DFT results

[r2SCAN] ZrTi3S8 in C222: electronic density of states near the Fermi level (within about 0.4 eV) = 0.128 states/eV per atom
[AM05] orthorhombic Co1 Mn1 Ni2 in Pmm2: electronic density of states near the Fermi level (within about 0.4 eV) = 1.290 states/eV per atom, spin polarization near the Fermi level = 14.31 %, maximum atom-resolved spin moment = 2.752 μB
[PBEsol] orthorhombic Fe2 Mn1 Ni9 in Cmmm: electronic density of states near the Fermi level (within about 0.4 eV) = 0.827 states/eV per atom, spin polarization near the Fermi level = -34.17 %, maximum atom-resolved spin moment = 3.231 μB
[PBE+D3(BJ)] monoclinic Mo3 Nb1 S6 Se2 in Pm (remark: doubtful): electronic density of states near the Fermi level (within about 0.4 eV) = 0.262 states/eV per atom
[PBE] hexagonal B4 W1 Zr1 in P-6m2: electronic density of states near the Fermi level (within about 0.4 eV) = 0.193 states/eV per atom
[revPBE] trigonal C3 Mo1 N3 Ta5 in P3m1, -2% axial strain in the [11-20] direction: electronic density of states near the Fermi level (within about 0.4 eV) = 0.337 states/eV per atom
[PW91] VTe2, sheet, on the lattice of CrTe2: electronic density of states near the Fermi level (within about 0.4 eV) = 0.797 states/eV per atom, maximum atom-resolved spin moment = 1.053 μB
[r2SCAN] trigonal Ga3 N2 P1 in P3m1, -1.2% biaxial strain parallel to (0001): electronic density of states near the Fermi level (within about 0.4 eV) = 0.048 states/eV per atom, E_strain = 3.989 meV/atom, mean in-plane stress σ∥ (positive = tensile) = -3.716 GPa
[GFN1-xTB (tight binding)] trigonal Mo3 Re1 S4 Se4 in P3m1, +2% biaxial strain parallel to (0001) (remark: doubtful: it relaxed to a cell whose proportions differ from the given one's by over 8%): electronic density of states near the Fermi level (within about 0.4 eV) = 0.266 states/eV per atom, E_strain = 7.234 meV/atom, mean in-plane stress σ∥ (positive = tensile) = 3.139 GPa
[PBEsol] trigonal Mg4 O8 Si1 W1 in P3m1, keeping the Mg4GeSiO8 lattice: electronic density of states near the Fermi level (within about 0.4 eV) = 0.420 states/eV per atom
[AM05] orthorhombic Br1 Mn1 P1 in Pca21, ISPIN = 1 (remark: doubtful): electronic density of states near the Fermi level (within about 0.4 eV) = 1.247 states/eV per atom
[r2SCAN] MnCoPt2 in Pmmm: electronic density of states near the Fermi level (within about 0.4 eV) = 0.746 states/eV per atom, maximum atom-resolved spin moment = 3.947 μB
[PBE] CSi2 in Cm: electronic density of states near the Fermi level (within about 0.4 eV) = 0.242 states/eV per atom
[LDA] monoclinic Mo1 Nb2 S8 W1 in Cm (remark: doubtful): electronic density of states near the Fermi level (within about 0.4 eV) = 0.442 states/eV per atom
[PBE+D3(BJ)] tetragonal Au1 Ba2 Cl8 In1 in P4mm: electronic density of states near the Fermi level (within about 0.4 eV) = 0.120 states/eV per atom
[RPBE] orthorhombic Ge3 Ni8 Si1 in Imm2, P = 12 GPa: electronic density of states near the Fermi level (within about 0.4 eV) = 0.505 states/eV per atom
[r2SCAN+rVV10] orthorhombic Cu8 Ni1 Pt3 in Pmmm, +1.5% axial strain in the [100] direction: electronic density of states near the Fermi level (within about 0.4 eV) = 0.549 states/eV per atom
[vdW-DF-cx] breathing pyrochlore CuInCr4S8 (remark: doubtful): electronic density of states near the Fermi level (within about 0.4 eV) = 0.101 states/eV per atom, spin polarization near the Fermi level = 42.81 %
[MS2] tetragonal B2 Cr5 Si1 in I4/mcm: electronic density of states near the Fermi level (within about 0.4 eV) = 0.867 states/eV per atom
[PBE] cubic Co2 Ni1 S4 in Fd-3m, -1.2% biaxial strain parallel to (110): electronic density of states near the Fermi level (within about 0.4 eV) = 0.516 states/eV per atom
[PBEsol] monoclinic N2 Nb1 Ti1 in P2/m, -0.8% biaxial strain parallel to (001): electronic density of states near the Fermi level (within about 0.4 eV) = 0.408 states/eV per atom
[optB86b-vdW] trigonal Mo1 Se4 Ti1 in P-3m1: electronic density of states near the Fermi level (within about 0.4 eV) = 0.278 states/eV per atom
[PBEsol] orthorhombic Hf1 Mo2 Si2 Zr1 in Pmc21: electronic density of states near the Fermi level (within about 0.4 eV) = 0.463 states/eV per atom
[PBEsol] La-123 (Ba2LaCu3O7), ε_biax = +3% in the (001) plane, all other strains zero (remark: doubtful): electronic density of states near the Fermi level (within about 0.4 eV) = 0.417 states/eV per atom, E_strain = 22.45 meV/atom